Computed values

r2SCAN ΔSCF on r2SCAN+rVV10 geometries gives a C atom (bonded to 3 H and Si; C-Si 1.85 Å) of intact adsorbed trimethyl(pyrrolidino)silane on amorphous Al2O3 with 7.2 OH per nm² (coverage 0.90 per nm²) (remark: not checked against measurements; one small patch, and a learned potential made the glass; the surface is metastable, as it has a lower form; a bond of the surface opens) a core-level C 1s binding-energy shift (relative to C bonded to 3 H and Si in gaseous SiMe3(NC4H8)) of -0.21 eV, an initial-state part of the C 1s shift (relative to C bonded to 3 H and Si in gaseous SiMe3(NC4H8)) of 0.75 eV and a final-state (screening) part of the C 1s shift (relative to C bonded to 3 H and Si in gaseous SiMe3(NC4H8)) of -0.96 eV.